Calculated properties

tetragonal W2CoSn in I4/mmm, tetragonal
functional: r²SCAN
net spin moment: 0.51 μ_B/atom

cubic Pd2ZnSi in Fm-3m, cubic, (221) slab
functional: r²SCAN
surface energy γ: 1.09 J m⁻²

orthorhombic Ba7Ge2S6 in Imm2, orthorhombic
functional: HSE
calculated energy gap: 1.49 eV

orthorhombic NbW3Mo2 in Imma, orthorhombic, (001) slab
functional: r²SCAN
E_vac − EF: 4.62 eV

ZnSc3N2 in P63/mmc
functional: r²SCAN
average volume per atom: 14.3 A^3/atom

monoclinic Pd5RuTe4 in C2, monoclinic
functional: r²SCAN
average volume per atom: 21.3 A^3/atom

monoclinic Ba2SrTeO6 in C2/m, monoclinic, (11-1) slab
functional: DD-RSH-CAM, as a correction to r2SCAN+rVV10
remark: from the mean of two faces 0.7 eV apart; about 1.3 eV less on a face of like energy
DD-RSH-CAM ionization potential: 6.60 eV
electron affinity χ calculated with DD-RSH-CAM: -0.53 eV

orthorhombic AgInTeSe in I212121, orthorhombic
functional: HSE
calculated energy gap: 0.95 eV

monoclinic TiSn5O12 in P2/c, monoclinic, gap: HSE06, wavelength: 589, thickness: 500
functional: r2SCAN+rVV10 with independent particles and HSE06's gap, at 589 nm
n at 589 nm (for ħω < direct Eg): 2.07
birefringence at 589 nm (if below the direct band gap): 0.045

ScNiB2 in Cmcm
functional: r²SCAN
net spin moment: 0.00 μ_B/atom

rhombohedral In2GaAlAs4 in R3m, rhombohedral
functional: r2SCAN+rVV10
enthalpy of formation: -0.41 eV atom⁻¹

orthorhombic K6Ir2O9 in Pmmn, orthorhombic, neutral vacant O site (Va_{O}), oxygen chemical potential at its upper limit
functional: r²SCAN
defect formation energy: 0.84 eV

tetragonal calcium titanium trioxide perovskite
functional: PET-MAD corrected by r2SCAN, by classical dynamics
Arrhenius barrier E_act for O diffusion at a vacancy fraction of 2% on O sites, by MD with a DFT-corrected force field: 0.47 eV
log₁₀ of the oxygen self-diffusion coefficient (or its upper limit) from molecular dynamics with a DFT-corrected interatomic potential at 1200 K with 2% of O sites vacant: -6.39 cm²/s
base-10 logarithm of the partial ionic conductivity of oxygen at 1200 K with 2% of O sites unoccupied (value or upper bound): -0.74 log₁₀ of S/cm

triclinic Rb4PbO4 in P-1, triclinic
functional: r²SCAN
calculated energy gap: 2.15 eV

monoclinic YCu2O4 in C2/c, monoclinic
functional: a learned potential, on slabs that it relaxed and DFT didn't
weighted surface energy ⟨γ⟩ from the Wulff construction (slabs optimised with an ML potential, not with DFT): 1.65 J m⁻²
percentage area of the dominant form in the equilibrium habit, from slabs optimised with a machine-learned interatomic potential and not DFT: 26 %
flatness of the Wulff construction from slabs optimized with a machine-learned interatomic potential and not with DFT: 1.03
equilibrium crystal shape (ECS) elongation from MLFF-relaxed slabs without DFT relaxation: 1.1
Wulff particle sphericity Ψ (surface slabs relaxed by a machine-learning force field, not DFT): 0.94

monoclinic FeAl8(AsO4)9 in C2, monoclinic
functional: r2SCAN+U
incompressibility: 34 GPa